Computed values

We ran TASK on an Al vacancy near the interface of Al2O3 on Al0.25Ga0.75N(0001) (3.4 Å into the Al0.25Ga0.75N from interface 1, the Ga face, (0001), of Al0.25Ga0.75N against Al2O3, at a site bonded to 4 N) (remark: one site in one model; shallow levels aren't counted; the defect moves or rebonds away from this site) and found that its charge state with minimum formation energy at the Al0.25Ga0.75N VBM is 3 e and its stable charge q at the Al0.25Ga0.75N conduction-band edge Fermi level position is -3 e.